Computed values

Q: What does DFT (PBEsol) give for cubic Sr2P in Fd-3m, #227?
A: The average DOS within approximately ±0.4 eV of the Fermi level is 0.493 states/eV per atom, the G_VRH is 10.29 GPa, the isotropic Young's modulus in the Voigt–Reuss–Hill (VRH) scheme is 26.35 GPa, the C11 is 29.60 GPa, the C12 is 15.17 GPa and the C44 is 13.06 GPa.

Task: estimate the DFT (PBEsol) result for a neutral Al vacancy defect (Vac_Al) (site 3 of 8) in monoclinic TiMo2Al8 in Cm, #8 (33 atoms per supercell).
Answer: average DOS within approximately ±0.4 eV of the Fermi level 0.468 states/eV per atom

Task: estimate the DFT (r2SCAN) result for a neutral Pd vacancy defect (Vac_Pd) in tetragonal CePdSb2 in P4/nmm, #129 (32 atoms per supercell).
Answer: average DOS within approximately ±0.4 eV of the Fermi level 1.687 states/eV per atom

Q: What does DFT (r2SCAN) give for monoclinic Ni2Fe2CoPd2 in Pm, #6?
A: The average DOS within approximately ±0.4 eV of the Fermi level is 0.880 states/eV per atom, the spin polarisation of the electronic states near the Fermi level is -69.46 % and the maximum spin magnetic moment on a single atom is 2.996 μB.

Q: What does N12 give for Ca-site Na (Na_Ca) in tetragonal Ca2PdAu in P4/mmm, #123 (1/16 substitution)?
A: The average DOS within approximately ±0.4 eV of the Fermi level is 0.436 states/eV per atom.

Q: What does r2SCAN+D3(BJ)+SOC give for Se substituting for N (next to 4 Hf, 1 Nb and 1 Zr) in HfZr3NbN5 in I4mm (1 in 25)?
A: The average DOS within approximately ±0.4 eV of the Fermi level is 0.328 states/eV per atom.

Task: estimate the optPBE-vdW result for hexagonal YPdCd in P-62m, #189.
Answer: average DOS within approximately ±0.4 eV of the Fermi level 0.700 states/eV per atom

Q: What does DFT (PBEsol) give for trigonal Nb2CuCS2 in P3m1, #156?
A: The average DOS within approximately ±0.4 eV of the Fermi level is 0.286 states/eV per atom.

Q: What does OFR2 give for Fe-site Pt (Pt_Fe) (site 2 of 4) in rhombohedral Sc3Fe8Ga in R3m, #160 (doped with 4.17% platinum)?
A: The average DOS within approximately ±0.4 eV of the Fermi level is 0.752 states/eV per atom, the spin polarisation of the electronic states near the Fermi level is -12.44 %, the total spin magnetic moment of the cell is 35.77 μB and the maximum spin magnetic moment on a single atom is 1.871 μB.

Q: What does r2SCAN+SOC give for Zr-site Hf (Hf_Zr) (13-fold site) in tetragonal Zr4MoIn3 in P4/mmm, #123 (1/16 substitution)?
A: The average DOS within approximately ±0.4 eV of the Fermi level is 0.602 states/eV per atom.

Q: What does DFT (r2SCAN) give for Pb substituting for Mg (13-fold site) in Mg2Ga in P-62m (1 in 18) (remark: doubtful)?
A: The average DOS within approximately ±0.4 eV of the Fermi level is 0.313 states/eV per atom.

Q: What does DFT (r2SCAN) give for Cr-site Mn (Mn_Cr) in cubic MoCr4Pt in F-43m, #216 (1/16 substitution)?
A: The average DOS within approximately ±0.4 eV of the Fermi level is 0.893 states/eV per atom.